{"compound": "cobalt indium selenide (CoIn₂Se₄)", "space_group": "I4̄2m, #121", "method": "hybrid DFT (HSE06)", "theoretical least direct gap [eV]": 2.05}
{"compound": "sodium terbium holmium sulfide (Na₃TbHo₂S₆)", "space_group": "C2/m, #12", "method": "hybrid DFT (HSE06)", "remark": "4f levels left out", "theoretical least direct gap [eV]": 3.59}